Computed values

MoSeS (molybdenum sulfide selenide) in P-3m1 (at 300 K) was studied in r2SCAN+rVV10, where its lattice thermal conductivity equals 45 W/m·K, its κ_lat without phonon-isotope scattering equals 51 W/m·K, its lattice thermal conductivity κL for 100 nm grains equals 19 W/m·K, its lattice thermal diffusivity equals 24 mm²/s, its volumetric heat capacity at constant volume equals 1.88 MJ/(m³ K) and its anharmonic linewidth/frequency (heat-capacity-weighted, %) equals 0.24.
Electrons in Sr6YGa(BO3)6 in R-3 was studied in HSE06+SOC, where its thermoelectric power (TEP) at 300 K with doping of 1e+18 per cubic centimetre equals -408 μV K⁻¹, its thermoelectric power (TEP) at 300 K with doping of 1e+19 per cubic centimetre equals -217 μV K⁻¹ and its thermoelectric power (TEP) at 300 K with doping of 1e+20 per cubic centimetre equals -71 μV K⁻¹.
Within r²SCAN, orthorhombic NaTaO3 in Pnma (at 600 K) is found to have a lattice thermal conductivity of 2.7 W/m·K, a κ_lat without phonon-isotope scattering of 2.7 W/m·K, a lattice thermal conductivity κL for 100 nm grains of 2.6 W/m·K, a lattice thermal diffusivity of 0.81 mm²/s, a volumetric heat capacity at constant volume of 3.31 MJ/(m³ K) and an anharmonic linewidth/frequency (heat-capacity-weighted, %) of 7.8.
Within r²SCAN, chalcopyrite BeSnAs2 in I-42d (at 600 K) is found to have an a-axis lattice thermal conductivity of a single 100 nm grain of 5.6 W/m·K, a κL ∥ b (within one 100 nm grain) of 5.6 W/m·K and a κL ∥ c (within one 100 nm grain) of 4.7 W/m·K.
Within r2SCAN+U, Mn3SiO4F2 in Pnma is found to have a frequency of the highest phonon mode of 1005 cm-1, a highest zone-centre LO frequency of 1005 cm-1, a first moment of the normalized phonon density of states of 355 cm-1, a ΘD from the first moment of the phonon DOS of 681 K, a largest phonon band gap of 233 cm-1 and a ZPVE of 66.0 meV atom⁻¹.
γ-tellurium dioxide was studied in r²SCAN, where its average Te vibrational frequency ωav equals 178 cm-1 and its average O vibrational frequency ωav equals 409 cm-1.
Ag2Al2Se3S in C2 was studied in r²SCAN, where its high-frequency dielectric constant equals 5.89, its ionic contribution to the dielectric constant equals 2.44, its refr. index equals 2.43, its Δn equals 0.080, its below-gap reflectance equals 0.174 and its electronic polarisability equals 28.0 Å³ per formula unit.
Within PBEsol+SOC, Hf2NbTe2 in I4/mmm is found to have an a-axis plasma energy of 4.0 eV and a Drude plasma energy ħω_p in the c direction of 2.2 eV.
C2H3InO5 in I-42d was studied in r²SCAN, where its n (E ⊥ c) equals 1.613 and its index of refraction for c-polarized light equals 1.651.
Within r²SCAN, Cd3BeO4 in Pmn21 is found to have a static εr of 10.4.
Within r2SCAN+U, CrSnO(BO3) in Pnma (at 300 K) is found to have a κ_lat (a axis) of 7.7 W/m·K, a lattice contribution to the b-axis thermal conductivity of 12 W/m·K and a phonon thermal conductivity parallel to c of 9.1 W/m·K.
FePO4·H2O in C2/c (at 600 K) was studied in r2SCAN+U, where its κ_lat (a axis) equals 3.5 W/m·K, its lattice contribution to the b-axis thermal conductivity equals 3.0 W/m·K and its phonon thermal conductivity parallel to c equals 2.8 W/m·K.